Calculated properties

Calculations on a surface Hf atom (bonded to 5 O, and to O of the adsorbate; 1.0 Å below the adsorbate-free surface's top heavy atom) beside intact adsorbed acetone on bare, unpassivated ($\bar{1}$11) surface of the monoclinic polymorph of HfO$_{2}$ (surface coverage 0.76 nm⁻²) with PBEsol ΔSCF on r2SCAN+rVV10 geometries (remark: its lab check passed, but had no case like this; its calibration, in a metal, may not carry over; a bond of the surface opens; less sure for a transition metal in a compound) yield a Hf 4f7/2 core-level binding energy (CLBE, from the surface's pre-adsorption vacuum level, aligned to one measured peak) of 20.97 eV.